First-principles data

monoclinic Ga$_{2}$O$_{3}$, C–Hf complex (CO–HfGa), charge -1, on the Ga site with 6 O at 1.94 to 2.08 Å and the O site with 4 Ga at 1.87 to 2.08 Å, atom: Ga with 1 C at 1.92 Å and 5 O at 1.93 to 2.48 Å, 1.9 Å from the defect | r2SCAN meta-GGA | ground-state q$_{Bader}$(Ga): 1.76 e | Ga Bader charge variation ΔQ with respect to the perfect lattice: -0.24 e